First-principles data

## Sb3GaP4 [#156]
DFT-PBEsol results
formation energy: 0.14 eV per atom

## LaSeO3H [P21/m]
SevenNet-l3i5+D3(BJ) (machine-learned potential) results
formation energy: -1.58 eV per atom

## MgIr2 [#227]
r2SCAN+SOC results
formation energy: -0.23 eV per atom

## Ag2SiS3 [Cmc21]
DFT (LDA) results
formation energy: -0.47 eV per atom

## Ti3W5 [Cmmm]
DFT-HSE06 results
formation energy: 0.09 eV per atom

## RbYS2 [#160]
PET-OMat-S (machine-learned potential) results
formation energy: -1.86 eV per atom

## ZrAuGa [F-43m]
DFT (LDA) results
formation energy: -0.65 eV per atom

## Hf2LiGa [Fm-3m]
DFT-r2SCAN results
formation energy: -0.15 eV per atom

## Ca4MgZnO6 [C2/m]
BEEF-vdW results
formation energy: -2.68 eV per atom

## Pt2CuGa [Cmmm]
PET-MAD-S 1.6 (machine-learned potential) results
formation energy: -0.50 eV per atom

## HfCuGeSi [#129]
DFT-PBEsol results
formation energy: -0.52 eV per atom

## Hf3TiN4Br4 [#6]
rVV10 results
formation energy: -1.74 eV per atom

## Rh3CuTi4 [P4/mmm]
DFT-r2SCAN results
formation energy: -0.62 eV per atom

## Sc3HfN4 [#65]
revTPSS results
formation energy: -2.04 eV per atom

## LaCuO2 [#51]
DFT-HSE06 results
formation energy: -2.15 eV per atom

## V3S2 [#139]
RPA@r2SCAN results
formation energy: -0.83 eV per atom

## Ba2Rh2Si [R-3m]
SevenNet-0 (machine-learned potential) results
formation energy: -0.66 eV per atom

## Mo3S4Se2 [#156]
DFT (LDA) results
remark: doubtful: it includes the strain energy of another functional's geometry
formation energy: -0.70 eV per atom

## Zn3TiRh4 [#123]
DFT-r2SCAN results
formation energy: -0.68 eV per atom

## PbGaAlS4 [P4/nbm]
DFT (LDA) results
remark: doubtful: it includes the strain energy of another functional's geometry
formation energy: -0.87 eV per atom

## Ga3BP4 [#160]
r2SCAN+D3(BJ)-ATM results
remark: doubtful: it includes the strain energy of another functional's geometry
formation energy: -0.33 eV per atom

## TaMoCN [Imm2]
MACE-MPA-0 (machine-learned potential) results
formation energy: -0.49 eV per atom

## CaPb4S5 [#71]
DFT (LDA) results
remark: doubtful: it includes the strain energy of another functional's geometry
formation energy: -0.94 eV per atom

## Pt5PdSi3 [#38]
DFT-PBEsol results
formation energy: -0.68 eV per atom